An O atom (bonded to 3 Ga; 3.25 Å from the defect) at an O vacancy with one H 2.0 Å away (charge -1; as H on metal; the missing O was bonded to 1 In and 2 Ga; the metals nearest to the vacant site are Ga at 1.5 Å, In at 1.6 Å, Ga at 2.3 Å, Ga at 3.3 Å and Zn at 3.6 Å) in amorphous In-Ga-Zn oxide (In:Ga:Zn = 1:4:1) was studied in HSE06 on r2SCAN geometries (remark: such values missed their lab check; a learned potential made the glass; metals trap two of the electrons, and in HSE06 such forms are almost never as stable as charge +1), where its ¹⁷O quadrupolar coupling constant C_Q equals 4.42 MHz.

Within LAK on r2SCAN geometries, an O atom (bonded to 2 In and 2 Ga at 1.94 to 2.37 Å) in amorphous InGaO_x (In/Ga = 3/1) (non-defective cell, melt-quench realization 8) (remark: such values missed their lab check; a learned potential made the glass) is found to have a ¹⁷O quadrupolar coupling constant C_Q of -3.20 MHz.

Within DFT-r2SCAN, an O atom (bonded to 1 Ga and 3 Zn; 3.60 Å from the defect) at interstitial H (charge -1; as a hydroxyl; nearest metals Zn at 2.2 Å, Ga at 2.5 Å, Zn at 2.5 Å, Zn at 2.7 Å and Ga at 3.0 Å) in amorphous GaZnO_x (Ga/Zn = 1/1) (remark: such values missed their lab check; a learned potential made the glass; metals trap two of the electrons) is found to have a ¹⁷O quadrupolar coupling constant C_Q of 4.30 MHz and an EFG asymmetry parameter η of 0.41.

An O atom (bonded to 3 In; 2.82 Å from the defect) at an O vacancy (charge +2; the missing O was bonded to 3 In and 1 Ga; nearest metals Ga at 2.2 Å, In at 2.3 Å, In at 2.8 Å and Ga at 3.9 Å) in amorphous indium gallium zinc oxide with an atomic ratio of In:Ga:Zn = 10:1:1 was studied in DFT-r2SCAN (remark: such values missed their lab check; a learned potential made the glass; includes a lasting rearrangement of the glass), where its ¹⁷O quadrupolar coupling constant C_Q equals -4.74 MHz and its EFG asymmetry parameter η equals 0.79.

An O atom (bonded to 1 In and 2 Ga; 3.14 Å from the defect) at an O vacancy with one H 3.4 Å away (charge +1; as H on metal; the missing O was bonded to 1 In and 3 Ga; the metals nearest to the vacant site are Ga at 1.8 Å, Ga at 2.0 Å, Ga at 2.2 Å, In at 2.7 Å and Ga at 3.3 Å) in amorphous InGaO_x (In/Ga = 1/2) was studied in HSE06 on r2SCAN geometries (remark: such values missed their lab check; a learned potential made the glass), where its ¹⁷O quadrupolar coupling constant C_Q equals 5.65 MHz.

Within DFT-r2SCAN, an O atom (bonded to 2 Ga and 2 Zn; 3.39 Å from the defect) at an O vacancy (charge 0; the missing O was bonded to 2 Ga and 1 Zn; nearest metals Ga at 1.6 Å, Ga at 1.9 Å, Zn at 2.6 Å, Ga at 3.0 Å and Ga at 3.1 Å) in amorphous indium gallium zinc oxide with an atomic ratio of In:Ga:Zn = 1:2:1 (remark: such values missed their lab check; a learned potential made the glass) is found to have a ¹⁷O quadrupolar coupling constant C_Q of -3.71 MHz and an EFG asymmetry parameter η of 0.31.

An O atom (bonded to 3 Ga; 3.73 Å from the defect) at interstitial H (charge -1; as H on metal; nearest metals Ga at 1.6 Å, Ga at 2.8 Å, Ga at 2.9 Å, Ga at 3.0 Å and Ga at 3.2 Å) in amorphous Ga2O3 was studied in HSE06 on r2SCAN geometries (remark: such values missed their lab check; a learned potential made the glass; usually not the lowest form at this charge), where its ¹⁷O quadrupolar coupling constant C_Q equals 4.18 MHz.

Within HSE06 on r2SCAN geometries, an O atom (bonded to 3 In and 1 Ga; to 2 In and 1 Ga without the defect; 2.74 Å from the defect) at interstitial H (charge -1; as H on metal; nearest metals Ga at 1.6 Å, Ga at 2.9 Å, In at 3.0 Å, Zn at 3.5 Å and Ga at 3.5 Å) in amorphous indium gallium zinc oxide with an atomic ratio of In:Ga:Zn = 3:2:1 (remark: such values missed their lab check; a learned potential made the glass; usually not the lowest form at this charge) is found to have a ¹⁷O quadrupolar coupling constant C_Q of 1.63 MHz.

Within HSE06 on r2SCAN geometries, an O atom (neighbours Ga at 1.85 Å (which has 4 O), Ga at 1.85 Å (4 O), Ga at 1.97 Å (5 O); 2.5 Å from the defect) at an O vacancy (charge 0; the missing O was bonded to 3 Ga; nearest metals Ga at 1.5 Å, Ga at 2.0 Å, Ga at 2.1 Å, In at 3.5 Å and Ga at 3.7 Å) in amorphous InGaO_x (In/Ga = 1/5) (remark: such values missed their lab check; a learned potential made the glass; the sign means little, as η is near 1) is found to have a ¹⁷O quadrupolar coupling constant C_Q of 6.05 MHz and an EFG asymmetry parameter η of 0.90.

An O atom (bonded to 1 In and 3 Zn; 3.07 Å from the defect) at an O vacancy holding two H (charge +2; as one H on metal and a hydroxyl; the missing O was bonded to 2 In and 2 Zn; nearest metals In at 2.1 Å, Zn at 2.1 Å, Zn at 2.4 Å, In at 2.8 Å and Zn at 3.0 Å) in amorphous InZnO_x (In/Zn = 1/2) was studied in DFT-r2SCAN (remark: such values missed their lab check; a learned potential made the glass), where its ¹⁷O quadrupolar coupling constant C_Q equals -2.71 MHz and its EFG asymmetry parameter η equals 0.70.

An O atom (bonded to 3 In and 1 Zn; 3.81 Å from the defect) at interstitial H (charge +1; as a hydroxyl; nearest metals Zn at 2.4 Å, In at 2.6 Å, In at 2.8 Å, In at 2.8 Å and In at 3.4 Å) in amorphous InZnO_x (In/Zn = 2/1) was studied in DFT-r2SCAN (remark: such values missed their lab check; a learned potential made the glass; includes a lasting rearrangement of the glass), where its ¹⁷O quadrupolar coupling constant C_Q equals 1.66 MHz and its EFG asymmetry parameter η equals 0.72.

Within LAK on r2SCAN geometries, an O atom (bonded to 3 In and 1 Ga; 3.90 Å from the defect) at interstitial H (charge -1; as a hydroxyl; nearest metals In at 2.4 Å, In at 2.5 Å, In at 2.5 Å, In at 2.6 Å and Ga at 3.0 Å) in amorphous InGaO_x (In/Ga = 2/1) (remark: such values missed their lab check; a learned potential made the glass; metals trap two of the electrons, and in HSE06 such forms are almost never as stable as charge +1; includes a lasting rearrangement of the glass) is found to have a ¹⁷O quadrupolar coupling constant C_Q of -1.76 MHz.

Within LAK on r2SCAN geometries, an O atom (bonded to 4 Zn; 2.81 Å from the defect) at an O vacancy (charge +2; the missing O was bonded to 5 Zn; nearest metals Zn at 2.3 Å, Zn at 2.3 Å, Zn at 2.4 Å, Zn at 2.6 Å and Zn at 2.7 Å) in amorphous GaZnO_x (Ga/Zn = 1/5) (remark: such values missed their lab check; a learned potential made the glass; includes a lasting rearrangement of the glass) is found to have a ¹⁷O quadrupolar coupling constant C_Q of -4.24 MHz.

An O atom (neighbours Ga at 1.82 Å (which has 5 O), Ga at 1.82 Å (4 O), Zn at 1.98 Å (4 O); 2.67 Å from the defect) at interstitial H (charge -1; as H on metal; nearest metals Ga at 1.5 Å, Zn at 2.4 Å, Ga at 2.5 Å, Ga at 2.9 Å and Ga at 3.3 Å) in amorphous GaZnO_x (Ga/Zn = 2/1) was studied in HSE06 on r2SCAN geometries (remark: such values missed their lab check; a learned potential made the glass; usually not the lowest form at this charge), where its ¹⁷O quadrupolar coupling constant C_Q equals 5.52 MHz and its EFG asymmetry parameter η equals 0.85.

An O atom (bonded to 3 In and 1 Zn at 2.11 to 2.18 Å) in amorphous indium gallium zinc oxide with an atomic ratio of In:Ga:Zn = 4:1:1 (non-defective cell, melt-quench realization 7) was studied in LAK on r2SCAN geometries (remark: such values missed their lab check; a learned potential made the glass), where its ¹⁷O quadrupolar coupling constant C_Q equals -1.45 MHz.

An O atom (bonded to 3 Zn; to 4 Zn without the defect; 3.76 Å from the defect) at an O vacancy holding one H (charge +1; as H on metal; the missing O was bonded to 1 In and 3 Zn; nearest metals In at 2.0 Å, Zn at 2.1 Å, Zn at 2.3 Å, Zn at 3.1 Å and Zn at 3.2 Å) in amorphous InZnO_x (In/Zn = 1/5) was studied in DFT-r2SCAN (remark: such values missed their lab check; a learned potential made the glass), where its ¹⁷O quadrupolar coupling constant C_Q equals 4.63 MHz and its EFG asymmetry parameter η equals 0.59.